Within r²SCAN+rVV10, Al2Ag2TeSe3 (110) (C2, no. 5) (outermost layer Ag, subsurface Se and, on the other side, outermost layer Se, subsurface Al) is found to have an average surface formation energy of 0.53 J m⁻² and a directionally averaged mean tensile surface stress f of -0.1 N/m. Within DFT (r2SCAN), the (101) surface of GeSiS4 (I-4) (ending in half a plane of S over S and Ge and, on the other side, ending in half a plane of S over S and Si) is found to have an average surface formation energy of 0.66 J m⁻², a position of filled surface states above the valence band edge of 1.56 eV, an unoccupied surface-state position below the conduction band edge of 0.33 eV and a directionally averaged mean tensile surface stress f of -0.2 N/m. Within r²SCAN+rVV10, C22H18CuN10O14S4 (001) (P-1, no. 2) (outermost layer O (out of OH), subsurface H, N, O (out of ON), O, a half-occupied layer of C, C, N (out of NH), a half-occupied layer of C, O, CO, ONH, CO (out of COH) and C and, on the other side, outermost layer H (out of COH), subsurface a half-occupied layer of C, H (out of NH), NH, a half-occupied layer of C, N (out of ON), H, H (out of OH) and H) is found to have an average surface formation energy of 0.24 J m⁻², a position of filled surface states above the valence band edge of 0.22 eV, an unoccupied surface-state position below the conduction band edge of 0.31 eV and a directionally averaged mean tensile surface stress f of 0.1 N/m. Within DFT (r2SCAN), Ir3MnBa2O12 (10-11) (R-3m, no. 166) (outermost layer O, subsurface 2 O and, on the other side, outermost layer 3 O, subsurface MnIr2) is found to have an average surface formation energy of 1.01 J m⁻² and a directionally averaged mean tensile surface stress f of -0.1 N/m. The (011) surface of MgZr3PdPt2In2 (Amm2) (ending in In over Pt and, on the other side, ending in ZrPdIn over Mg) was studied in DFT (r2SCAN), where its average surface formation energy equals 1.58 J m⁻² and its directionally averaged mean tensile surface stress f equals 2.1 N/m. Sc3C4 (101) (P4/mnc, no. 128) (outermost layer ScC, subsurface ScC and C and, on the other side, outermost layer C, subsurface C) was studied in DFT (r2SCAN), where its average surface formation energy equals 1.61 J m⁻² and its directionally averaged mean tensile surface stress f equals 0.2 N/m. Within DFT (r2SCAN), Ni3Co (010) (Pmmm, no. 47) (outermost layer CoNi, subsurface 2 Ni and, on the other side, outermost layer 2 Ni, subsurface CoNi) is found to have an average surface formation energy of 2.58 J m⁻² and a directionally averaged mean tensile surface stress f of 1.7 N/m. BiGaNi2Zr2 (112) (I-42d, no. 122) (outermost layer Zr, subsurface Zr and 2 Ni and, on the other side, outermost layer GaBi, subsurface 2 Ni) was studied in DFT (r2SCAN), where its average surface formation energy equals 1.69 J m⁻² and its directionally averaged mean tensile surface stress f equals 1.2 N/m. Within r²SCAN+rVV10, SnMg2SiAs4 (001) (I-4, no. 82) (outermost layer a half-occupied layer of As, subsurface MgSi and, on the other side, outermost layer a half-occupied layer of As, subsurface MgSn) is found to have an average surface formation energy of 1.00 J m⁻², a position of filled surface states above the valence band edge of 0.43 eV, an unoccupied surface-state position below the conduction band edge of 0.54 eV and a directionally averaged mean tensile surface stress f of 1.1 N/m. In3Ni2La3 (20-1) (C2/m, no. 12) (outermost layer In, subsurface La and, on the other side, outermost layer La, subsurface In) was studied in DFT (r2SCAN), where its average surface formation energy equals 0.96 J m⁻² and its directionally averaged mean tensile surface stress f equals 0.9 N/m. Al4AuScGe2 (0001) (R-3m, no. 166) (outermost layer Al, subsurface Au and, on the other side, outermost layer Al, subsurface Ge) was studied in DFT (r2SCAN), where its average surface formation energy equals 1.05 J m⁻² and its directionally averaged mean tensile surface stress f equals 0.8 N/m. ordered Ge0.3125Si0.6875 (001) (Cm, no. 8) (outermost layer a half-occupied layer of Ge, subsurface Ge and Ge and, on the other side, outermost layer a half-occupied layer of Ge, subsurface Si, Si, Ge, Si, Si, Si, Si, Si and Si) was studied in DFT (r2SCAN), where its average surface formation energy equals 1.39 J m⁻², its unoccupied surface-state position below the conduction band edge equals 0.59 eV and its directionally averaged mean tensile surface stress f equals 1.5 N/m. SrBaTeSe (21-34) (R3m, no. 160) (outermost layer SrBaTeSe, subsurface SrBaTeSe) was studied in r²SCAN+rVV10, where its average surface formation energy equals 0.62 J m⁻² and its directionally averaged mean tensile surface stress f equals 0.4 N/m. PdNiLaSi2 (103) (I-4m2, no. 119) (outermost layer Ni, subsurface Si and, on the other side, outermost layer Pd, subsurface Si) was studied in DFT (r2SCAN), where its average surface formation energy equals 1.19 J m⁻² and its directionally averaged mean tensile surface stress f equals 0.6 N/m. BaCa6O17P4 (01-12) (R-3m, no. 166) (outermost layer BaO, subsurface 2 O and, on the other side, outermost layer 2 O, subsurface Ca) was studied in DFT (r2SCAN), where its average surface formation energy equals 0.89 J m⁻², its position of filled surface states above the valence band edge equals 0.84 eV, its unoccupied surface-state position below the conduction band edge equals 1.06 eV and its directionally averaged mean tensile surface stress f equals -0.3 N/m. Bi2Pd3S2 (211) (I2_13, no. 199) (outermost layer Pd, subsurface S, Bi and Pd and, on the other side, outermost layer S, subsurface PdBi, Pd, Pd and Pd) was studied in DFT (r2SCAN), where its average surface formation energy equals 0.69 J m⁻² and its directionally averaged mean tensile surface stress f equals 0.6 N/m. Within DFT (r2SCAN), CdPt2Ca2 (101) (Immm, no. 71) (outermost layer Cd, subsurface Ca and, on the other side, outermost layer Ca, subsurface 2 Pt) is found to have an average surface formation energy of 1.00 J m⁻² and a directionally averaged mean tensile surface stress f of 1.4 N/m. SbB2O4F (10-10) (P3_2, no. 145) (outermost layer O, subsurface SbF and, on the other side, outermost layer F, subsurface O and SbB) was studied in DFT (r2SCAN), where its average surface formation energy equals 0.59 J m⁻², its position of filled surface states above the valence band edge equals 0.46 eV, its unoccupied surface-state position below the conduction band edge equals 1.62 eV and its directionally averaged mean tensile surface stress f equals 1.2 N/m. Within DFT (r2SCAN), NbLi7O6 (11-23) (R3, no. 146) (outermost layer Li, subsurface 2 Li and, on the other side, outermost layer Li, subsurface Li and Li) is found to have an average surface formation energy of 0.85 J m⁻², a position of filled surface states above the valence band edge of 0.33 eV and a directionally averaged mean tensile surface stress f of 0.5 N/m. Within DFT (r2SCAN), the (110) surface of Ti7TaC8 (Fm-3m) (ending in Ti3TaC4 over Ti4C4 and, on the other side, ending in Ti4C4 over Ti3TaC4) is found to have an average surface formation energy of 3.99 J m⁻² and a directionally averaged mean tensile surface stress f of 1.8 N/m. The (10-11) surface of Zr5AlPb3 (P63/mcm) (ending in Zr2Al over Pb and, on the other side, ending in Pb over Zr) was studied in DFT (r2SCAN), where its average surface formation energy equals 1.60 J m⁻² and its directionally averaged mean tensile surface stress f equals 1.3 N/m. Ba6TeSe2S3 (71-2) (C2/m, no. 12) (outermost layer Ba2SeS (out of Ba6TeSe2S3), subsurface Ba6TeSe2S3 and, on the other side, outermost layer Ba4TeSeS2 (out of Ba6TeSe2S3), subsurface Ba6TeSe2S3) was studied in r²SCAN+rVV10, where its average surface formation energy equals 0.66 J m⁻², its position of filled surface states above the valence band edge equals 0.29 eV and its directionally averaged mean tensile surface stress f equals 0.4 N/m. Within r²SCAN+rVV10, Ga2Te3 (110) (Cc, no. 9) (outermost layer Te, subsurface Te and Ga and, on the other side, outermost layer Te, subsurface Ga) is found to have an average surface formation energy of 0.52 J m⁻² and a directionally averaged mean tensile surface stress f of 0.3 N/m. Within DFT (r2SCAN), CoW2B2 (011) (Immm, no. 71) (outermost layer Co, subsurface WB and, on the other side, outermost layer WB, subsurface WB) is found to have an average surface formation energy of 3.95 J m⁻² and a directionally averaged mean tensile surface stress f of 4.2 N/m.